First-principles data

SevenNet-l3i5 (machine-learned potential) run on Zr4HfC4As in I4/mmm, no. 139 finished: formation enthalpy = -0.74 eV/atom
GFN1-xTB (tight binding) run on SnGe2C4Si in Aem2 finished: V/N = 12.2 Å3/atom
r2SCAN run on 8H-ZnS in P63mc, no. 186, +2.4% biaxial strain in the (11-20) plane finished: theoretical lowest direct bandgap = 2.432 eV [lab value: unstrained ZnS (8H, P63mc): band gap 3.83 eV]
r2SCAN run on NiBaS2O8 in R-3, no. 148, on the lattice of BaNiSe2O8 finished: spectral reflectance at 589 nm = 7.299 %, n at 589 nm = 1.740, extinction coefficient k at 589 nm = 0.000, n at 193 nm = 1.853, extinction coefficient k at 193 nm = 0.072